compound & space group & case & functional & result \\
\hline
BaRu$_2$SiP & I4mm, tetragonal & -2% uniaxial strain parallel to [001] & r2SCAN+SOC & density of electronic states g(E) within roughly 0.2 eV on either side of the Fermi level 0.398 states/eV per atom; E$_{strained}$ − E$_{unstrained}$ 1.400 meV atom⁻¹; tension-positive uniaxial stress -1.220 GPa \\
Ba$_3$Ge$_2$Si$_2$ & Immm, orthorhombic & at 3 GPa & LDA & density of electronic states g(E) within roughly 0.2 eV on either side of the Fermi level 0.568 states/eV per atom \\